Task: estimate the PBE result for intermetallic TiWAl2 (No. 123).
Answer: density 7.491 g/cm³, mean distance to the nearest neighbour 2.763 Å, lattice constant a 2.763 Å, lattice constant c 8.293 Å and mean distance from the W site to its 12 nearest neighbours 2.811 Å

Q: What does r2SCAN+rVV10 give for SnCdS2 (P4mm) (at 2 GPa)?
A: The density is 5.433 g/cm³, the mean distance to the nearest neighbour is 2.645 Å and the mean distance from the Cd site to its 4 nearest neighbours is 2.593 Å.

Q: What does PBEsol give for WP (P63mc)?
A: The density is 11.24 g/cm³, the mean distance to the nearest neighbour is 2.390 Å, the lattice constant a is 2.998 Å, the lattice constant c is 8.148 Å and the mean distance from the P site to its 4 nearest neighbours is 2.399 Å.
When WP (Pnma) is measured, the density is 12.365 g/cm³ (X-ray).

Task: estimate the rev-vdW-DF2 result for ordered W0.5Mo0.5Se2 (No. 187).
Answer: density 8.008 g/cm³, mean distance to the nearest neighbour 2.543 Å, lattice constant a 3.303 Å, lattice constant c 13.07 Å and mean distance from the Se site to its 3 nearest neighbours 2.543 Å

Q: What does rev-vdW-DF2 give for SnSeTe (No. 156)?
A: The density is 6.452 g/cm³, the mean distance to the nearest neighbour is 2.924 Å, the lattice constant a is 4.178 Å, the lattice constant c is 5.539 Å and the mean distance from the Sn site to its 6 nearest neighbours is 2.944 Å.

Q: What does r2SCAN give for pyrochlore La2Ti2O7 (No. 227)?
A: The density is 5.685 g/cm³, the mean distance to the nearest neighbour is 2.065 Å, the lattice constant a is 10.43 Å and the mean distance from the Ti site to its 6 nearest neighbours is 1.992 Å.
Experiment gives La2Ti2O7 (P21) a density of 5.6 g/cm³.

Task: estimate the PBE result for C15 NbCo2 (Fd-3m) (+3% biaxial strain in the (001) plane).
Answer: density 8.936 g/cm³, mean distance to the nearest neighbour 2.501 Å, shortest distance from Nb to its first shell of neighbours 2.742 Å, longest distance from Nb to its first shell of neighbours 2.943 Å and strain normal to the (001) plane -2.602 %

Q: What does PBEsol give for the scandium bismuth oxide ScBiO3 (No. 221)?
A: The density is 7.673 g/cm³, the mean distance to the nearest neighbour is 2.181 Å, the lattice constant a is 4.028 Å and the mean distance from the Bi site to its 12 nearest neighbours is 2.848 Å.

Task: estimate the rev-vdW-DF2 result for Ni2AsCl (No. 99).
Answer: density 5.569 g/cm³, mean distance to the nearest neighbour 2.355 Å, lattice constant a 3.501 Å, lattice constant c 5.541 Å and mean distance from the Ni site to its 8 nearest neighbours 2.426 Å

Q: What does PBE give for the copper indium gallium sulfide Cu2InGaS4 (No. 82)?
A: The density is 4.456 g/cm³, the mean distance to the nearest neighbour is 2.345 Å, the lattice constant a is 5.471 Å, the lattice constant c is 10.95 Å and the mean distance from the S site to its 4 nearest neighbours is 2.372 Å.

Q: What does PBEsol give for the gallium aluminum phosphide Ga2AlP3 (No. 44)?
A: The density is 3.547 g/cm³, the mean distance to the nearest neighbour is 2.357 Å, the lattice constant a is 3.856 Å, the lattice constant b is 11.56 Å, the lattice constant c is 5.446 Å and the mean distance from the P site to its 4 nearest neighbours is 2.360 Å.

Task: estimate the r2SCAN result for the vanadium niobium nitride V2NbN3 (No. 174).
Answer: density 6.497 g/cm³, mean distance to the nearest neighbour 1.958 Å, lattice constant a 5.008 Å, lattice constant c 2.786 Å and mean distance from the V site to its first shell of neighbours 2.006 Å